When the Si-H cleavage reaction between the OH⁻ anion and SiGe in aqueous media (cluster model: SiH(GeH3)(OH)-H) (1 M etchant, 3 more waters treated explicitly, associative channel) is calculated with r²SCAN-D4/SMD//B3LYP-D4 (remark: this method missed its lab check; the change with temperature is unreliable), the log10 of the Eyring rate constant per bond (s⁻¹) at 80 °C and 1 M etchant is 4.5.
We ran r²SCAN-D4/SMD//B3LYP-D4 on the aqueous cleavage of the Si-O bond of SiF-O at a corner of the cube Si8O12, whose other corners bear H (a cluster model of SiO2) by HF (3 further explicit waters, etchant at 1 mol/L, associative path) (remark: this method missed its lab check; the change with temperature is unreliable) and found that its log10 of the Eyring rate constant per bond (s⁻¹) at 80 °C and 1 M etchant is 2.7.
We ran PBE0-D3(BJ)/SMD//B3LYP-D4 on the aqueous cleavage of the Ge-O bond of Ge(GeH3)3-OH (a cluster model of germanium) by F⁻ (3 further explicit waters, etchant at 1 mol/L, associative path) (remark: this method missed its lab check; the change with temperature is unreliable; rough, as its top isn't a saddle) and found that its log10 of the Eyring rate constant per bond (s⁻¹) at 80 °C and 1 M etchant is -0.6.
When aqueous-phase rupture of the Ti–N linkage in TiF3-NHTi(OH)3, a molecular model of surface-oxidised titanium nitride, by water alone (hydrolysis pathway, in pure water, 3 extra water molecules treated explicitly) is calculated with r²SCAN-D4/SMD//B3LYP-D4 (remark: this method missed its lab check; the change with temperature is unreliable; the metal has fewer neighbors than in many solids, so may react far more easily than its film; the metal may hold too few waters; ωB97M-V's barriers on metals are below measured ones; forms with a further bridge, which can be much lower, were left out), the base-10 logarithm of the per-bond Eyring rate (s⁻¹) in neat water at 80 °C is 8.5 and the base-10 logarithm of the per-bond Eyring rate (s⁻¹) in neat water at 160 °C is 9.5.
We ran ωB97M-V/C-PCM//B3LYP-D4 on the Si-O bond-breaking step in the wet etch of Si(CH3)2(OH)-OSi(OH)3 (low-k organosilicate glass cluster model) by aqueous HF with H3PO4 (3 additional explicit water molecules, 1 M preassociated etchant, associative pathway) (remark: this method missed its lab check; the change with temperature is unreliable) and found that its log10 of the Eyring rate constant per bond (s⁻¹) at 80 °C and 1 M preassociated etchant is -2.7 and its log10 of the Eyring rate constant per bond (s⁻¹) at 160 °C and 1 M preassociated etchant is -2.0.
When the aqueous cleavage of the Si-O bond of Si(OH)3-OPO(OH)2 (a cluster model of phosphosilicate glass) by F⁻ with NH4⁺ (3 additional explicit water molecules, 1 M preassociated etchant, associative pathway) is calculated with ωB97M-V/C-PCM//B3LYP-D4 (remark: this method missed its lab check; the change with temperature is unreliable), the log10 of the Eyring rate constant per bond (s⁻¹) at 80 °C and 1 M preassociated etchant is 7.9.
We ran DLPNO-CCSD(T)/CBS//B3LYP-D4 plus ωB97M-V/SMD solvation on Si-H cleavage by OH⁻(aq) in Si(SiH3)3-H (cluster model for Si) (with 1 more explicit water and 1 M etchant, adduct-forming associative path) (remark: this method missed its lab check; the change with temperature is unreliable; with so few waters the barrier may be far off) and found that its log10 of the Eyring rate constant per bond (s⁻¹) at 80 °C and 1 M etchant is 2.9.
We ran ωB97M-V/C-PCM//B3LYP-D4 on In–P bond cleavage in In(OH)2(H2O)-PH2 (a cluster model of InP) by OH⁻ in aqueous solution (2 additional explicit water molecules, 1 M etchant, hydrolysis) (remark: this method missed its lab check; the change with temperature is unreliable; the metal has fewer neighbors than in many solids, so may react far more easily than its film; the metal may hold too few waters; ωB97M-V's barriers on metals are below measured ones) and found that its log10 of the Eyring rate constant per bond (s⁻¹) at 80 °C and 1 M etchant is -3.2.
When the aqueous cleavage of the B-O bond of BF2-OSi(OH)3 (a cluster model of borosilicate glass) by H3PO4 (3 further explicit waters, etchant at 1 mol/L, associative path) is calculated with r²SCAN-D4/SMD//B3LYP-D4 (remark: this method missed its lab check; rough, as its top isn't a saddle), the log10 of the Eyring rate constant per bond (s⁻¹) at 25 °C and 1 M etchant is 0.0.
When Si-Ge bond oxidation in an aqueous medium with H2O2 as the oxidizing agent (SiGe represented by a Si(GeH3)(OH)F-GeH3 cluster) (multistep oxidation in 1 M etchant with 3 extra explicit solvent waters) is calculated with LC-ωPBE-D3(BJ)/SMD//B3LYP-D4 (remark: this method missed its lab check; the change with temperature is unreliable; ωB97M-V's barriers for Ge and SiGe are far above those from measured etch rates), the log10 of the Eyring rate constant per bond (s⁻¹) at 80 °C and 1 M etchant is -4.2.
When water attack on cluster-modeled SiGe (SiH2(GeH3)-OH) with Si-O bond rupture in aqueous solution (associative pathway in pure water, 3 extra explicit H2O) is calculated with ωB97M-V/C-PCM//B3LYP-D4 (remark: this method missed its lab check; the change with temperature is unreliable), the base-10 logarithm of the per-bond Eyring rate (s⁻¹) in neat water at 80 °C is -3.0 and the base-10 logarithm of the per-bond Eyring rate (s⁻¹) in neat water at 160 °C is -1.7.
We ran LC-ωPBE-D3(BJ)/SMD//B3LYP-D4 on the aqueous cleavage of the Si-O bond of Si(CH3)2(OH)-OSi(OH)3 (a cluster model of a low-k organosilicate) by HO2⁻ (keeping its O-O bond) (3 further explicit waters, etchant at 1 mol/L, associative path) (remark: this method missed its lab check; the change with temperature is unreliable) and found that its log10 of the Eyring rate constant per bond (s⁻¹) at 80 °C and 1 M etchant is 2.9.